We ran DFT-LDA on an In-on-Ga substitution in Ga2Rh3V (space group P4/mmm) (sublattice concentration 1/8) (remark: doubtful: it includes the strain energy of another functional's geometry) and found that its substitution energy E_sub is 1.03 eV. When In substituting for Cd in MgCdZnO3 (space group C2/m) (12.5% In) is calculated with DFT-LDA, the computed largest energy gap near the Fermi level is 0.531 eV and the computed highest occupied to lowest unoccupied eigenvalue gap is 0.000 eV. When a neutral S vacancy defect in Sn2Mn3S2 (space group R-3m) (28 atoms/cell) is calculated with PBEsol+DMFT, the long-time d-shell moment in the paramagnet (maximum over sites) is 2.306 μB and the instantaneous d-shell moment (maximum over sites) is 2.818 μB. When YS2 (space group P-1) is calculated with hybrid DFT (HSE06), the G_H is 32.87 GPa, the Young's modulus (Voigt–Reuss–Hill average) is 86.12 GPa, the VRH Poisson's ratio is 0.310, the aggregate compressional wave velocity V_P is 5.670 km/s, the transverse elastic wave velocity in the polycrystal is 2.977 km/s and the elastic Debye temperature θ_D is 349.4 K. We ran r²SCAN+SOC on InSc2Mg (space group Pmmm) and found that its average DOS within approximately ±0.4 eV of the Fermi level is 0.827 states/eV per atom. We ran HSE06+D3(BJ) on Sc2YH3I6 (space group Cm) and found that its hole effective mass (harmonic mean over directions) is 1.117 mₑ, its G_H is 22.02 GPa, its Young's modulus (Voigt–Reuss–Hill average) is 54.45 GPa, its mixing energy relative to ScHI2 and YHI2 in the R3m structure is 8.033 meV per atom and its VRH Poisson's ratio is 0.236. When the (10-10) surface of BaTlSb (space group P63mc) (12.6 Å film) is calculated with DFT (PBEsol), the valence band maximum below the vacuum level is 3.24 eV. We ran HISS on a slab model of the (010) surface of InTl4I5 (thickness ~10 Å, Ag replacing the outermost In atoms) and found that its valence band maximum below the vacuum level is 5.59 eV. We ran DFT (PBEsol) on neutral antisite Al on the Ir sublattice in Al3RhIr2Zr3 (space group P31m) (27 atoms/cell) and found that its average DOS within approximately ±0.4 eV of the Fermi level is 0.531 states/eV per atom. We ran DFT (r2SCAN) on InGaAl6As6BiSb (space group Cm) (remark: doubtful: the gap is so narrow that the bands may be inverted) and found that its m_e* is 0.10 mₑ. We ran r²SCAN+D3(BJ) on Ag substituting for Zn in ZnAl2GeN4 (space group I-42m) (1 in 5) and found that its total spin moment per cell is 1 μB and its largest local spin magnetic moment μ_spin is 0.240 μB. We ran hybrid DFT (HSE06) on the (100) face of Al5Ag4 (space group I4/mmm) (thickness t = 4.3 Å) (remark: doubtful: it includes the strain energy of another functional's geometry) and found that its E_surf is 0.85 J m-2. When the (100) face of La3NOS2 (space group C2/m) (thickness t = 7.8 Å) is calculated with HISS+SOC (remark: doubtful: it includes the strain energy of another functional's geometry), the E_surf is 1.34 J m-2. We ran MACE-MPA-0 (machine-learned potential) on a Hf-on-Ba substitution in TaLaBa2O6 (space group R-3) (sublattice concentration 1/8) and found that its substitution energy E_sub is 1.47 eV. When Zr4Hf4CN (space group C2/m) is calculated with DFT (r2SCAN), the average volume per atom is 18.9 Å^3/atom. When a neutral Se vacancy defect (site 1 of 3) in a sheet of MoWSSe3 (36 atoms per supercell, pure elements as reference) is calculated with r²SCAN-L (remark: doubtful: it includes the strain energy of another functional's geometry), the formation energy is 2.31 eV. We ran mBEEF on a Sb-on-S substitution (site 3 of 4) in Pt4S4Se3Te (space group Pm) (sublattice concentration 1/8) and found that its average DOS within approximately ±0.4 eV of the Fermi level is 0.205 states/eV per atom. We ran PET-MAD-S 1.6+D3(BJ) (machine-learned potential) on Zn2HgMgTe2Se2 (space group P1) and found that its G_H is 20.21 GPa, its Young's modulus (Voigt–Reuss–Hill average) is 53.32 GPa, its highest zone-center phonon frequency of the computed cell is 290.6 1/cm, its mixing energy relative to MgHgZn2Te4 and MgHgZn2Se4 in the I-4 structure is 9.437 meV per atom, its VRH Poisson's ratio is 0.319 and its aggregate compressional wave velocity V_P is 3.628 km/s. We ran DFT (PBEsol) on Co7Pt6 (space group R-3m) (remark: without LO-TO splitting) and found that its highest optical phonon frequency at Γ is 348 1/cm. We ran DFT (PBEsol) on neutral antisite Zn on the Al sublattice (13-fold site) in Al6Zn2Fe (space group P-62m) (27 atoms/cell) and found that its average DOS within approximately ±0.4 eV of the Fermi level is 0.446 states/eV per atom. We ran vdW-DF3-opt2 on the (010) face of Al2Ga3N2Sb3 (space group Cm) (thickness t = 7.7 Å) and found that its E_vac − E_CBM is 3.97 eV. We ran hybrid DFT (HSE06) on Sc2CS (space group P63/mmc) (remark: doubtful) and found that its computed electronic band gap is 0.43 eV. We ran DFT (r2SCAN) on AgLiCs2Br4 (space group P4mm) and found that its E_f is -1.67 eV atom⁻¹. When a Li-on-Cr substitution in CrFr2Se2 (space group Ibam) (sublattice concentration 1/6) is calculated with DFT (PBEsol), the average DOS within approximately ±0.4 eV of the Fermi level is 0.428 states/eV per atom, the spin polarization P close to the Fermi level is 99.70 %, the total spin moment per cell is 19 μB and the largest local spin magnetic moment μ_spin is 3.397 μB. When neutral antisite Mg on the Pd sublattice in GaPd2Mg (space group P4/mmm) (32 atoms/cell) is calculated with DFT (PBEsol), the average DOS within approximately ±0.4 eV of the Fermi level is 0.378 states/eV per atom. We ran HSE12 on the (001) face of black orthorhombic PbCsI3 (thickness t = 8.8 Å) (remark: doubtful: it includes the strain energy of another functional's geometry) and found that its E_surf is 0.11 J m-2. When a neutral Mo vacancy defect (6-fold site) in V2Mo2S7Te (space group P3m1) (36 atoms/cell) is calculated with r²SCAN+D3(BJ), the mean outward relaxation of the nearest neighbours around the defect is 0.026 Å and the maximum change in position of a host atom is 0.335 Å. We ran DFT (r2SCAN) on Zn substituting for Ge in Co6BGe2 (space group P-62m) (1 in 6) and found that its a-axis lattice constant is 6.315 Å, its unit-cell parameter c is 2.803 Å, its ⟨d⟩ from the doped site to its 11 NNs is 2.509 Å and its volumetric strain based on volume per atom is 1.079 %. When Ni2CoSi6 (space group C2/m) is calculated with DFT-LDA, the average DOS within approximately ±0.2 eV of the Fermi level is 0.162 states/eV per atom. We ran MACE-MPA-0 (machine-learned potential) on Co3IrNb2 (space group P63/mmc) and found that its lowest q = 0 optical phonon frequency ν_opt (minus sign if imaginary) is 63.13 1/cm. When AuPtFe2 (space group P4/mmm) is calculated with EAM (force field), the G_H is 53.93 GPa, the Young's modulus (Voigt–Reuss–Hill average) is 147.3 GPa, the elastic stiffness coefficient c11 is 285.1 GPa, the elastic stiffness coefficient c12 is 116.9 GPa, the elastic stiffness coefficient c13 is 159.8 GPa and the elastic stiffness coefficient c33 is 207.1 GPa. We ran DFT-LDA on NiTi2Si2 (space group P4/mbm) (remark: doubtful: it includes the strain energy of another functional's geometry) and found that its E_f is -0.81 eV atom⁻¹.